Simulation summary

PET-OMAD-S (machine-learned potential) gives Rb3KCu2Sb2 (Pm) (-2.4% strain applied along the [100] axis) a strain-induced change in total energy of 0.700 meV/atom and a longitudinal stress in uniaxial tension (+) or compression (−) of -0.237 GPa.

SevenNet-0 (machine-learned potential) gives Ag4Cu3Al (I4/mmm) (uniaxial strain ∥ [001]: +3.6%, transverse dimensions constant) a strain-induced change in total energy of 6.922 meV/atom and a longitudinal stress in uniaxial tension (+) or compression (−) of 3.932 GPa.

GGA-PBEsol gives Cd2Hg4Se3S3 (P1) (+2% equibiaxial strain in (010), other strain components zero) a strain-induced change in total energy of 7.559 meV/atom and an average in-plane normal stress (+ tensile, − compressive) of 2.283 GPa.

PBEsol+D3(BJ) predicts that AgHg2GaTe4 (I-42m) (-2.25% equibiaxial strain in (001)) has a strain-induced change in total energy of 5.199 meV/atom and an average in-plane normal stress (+ tensile, − compressive) of -1.140 GPa.

PET-OMat-S+D3(BJ) (machine-learned potential) gives alpha-Zn3P2 (-1.2% strain applied along the [001] axis) a strain-induced change in total energy of 0.522 meV/atom and a longitudinal stress in uniaxial tension (+) or compression (−) of -0.771 GPa.

GGA-PBEsol gives β-MoSi2 (uniaxial strain ∥ [0001]: +3%, transverse dimensions constant) a strain-induced change in total energy of 14.94 meV/atom and a longitudinal stress in uniaxial tension (+) or compression (−) of 11.54 GPa.

MACE-MPA-0 (machine-learned potential) gives Y4Ag4Se3STe4 (Pm) (+3.6% shear strain between [001] and [010]) a strain-induced change in total energy of 1.809 meV/atom and a shear stress of 0.583 GPa.

TPSS predicts that Mg5NiIn (P4/mmm) (+1.5% equibiaxial strain in (001)) (remark: doubtful) has a strain-induced change in total energy of 1.296 meV/atom.

GGA-PBEsol gives Sr3Ca3HfO8 (C2/m) (-2% strain applied along the [001] axis) a strain-induced change in total energy of 3.262 meV/atom and a longitudinal stress in uniaxial tension (+) or compression (−) of -3.191 GPa.

r²SCAN predicts that BaSrZr2O6 (Imm2) (-2% strain applied along the [100] axis) has a strain-induced change in total energy of 4.461 meV/atom and a longitudinal stress in uniaxial tension (+) or compression (−) of -4.774 GPa.

DFT-LDA gives Pt6AgAu (P4/mmm) (+3% equibiaxial strain in (001)) (remark: doubtful) a strain-induced change in total energy of 16.34 meV/atom.

PET-OMat-S (machine-learned potential) gives Cs2SiS3 (C2/m) (+1% strain applied along the [100] axis) a strain-induced change in total energy of 0.224 meV/atom and a longitudinal stress in uniaxial tension (+) or compression (−) of 0.207 GPa.

PET-OMAD-S (machine-learned potential) gives B2 TiRu (Pm-3m) (+6.75% shear strain between [110] and [001]) a strain-induced change in total energy of 17.05 meV/atom and a shear stress of 5.799 GPa.

PET-OMat-S (machine-learned potential) gives Pt7Ni5 (Pmm2) (+2% equibiaxial strain in (010)) a strain-induced change in total energy of 10.83 meV/atom and an average in-plane normal stress (+ tensile, − compressive) of 6.306 GPa.

EAM (force field) predicts that B19 TiAu (Pmma) (-0.75% uniaxial strain along [010]) has a strain-induced change in total energy of 0.200 meV/atom and a longitudinal stress in uniaxial tension (+) or compression (−) of -0.603 GPa.

rVV10 gives Sn3HfSSe7 (Cm) (uniaxial strain ∥ [010]: +1%, transverse dimensions constant) a strain-induced change in total energy of 0.847 meV/atom and a longitudinal stress in uniaxial tension (+) or compression (−) of 1.008 GPa.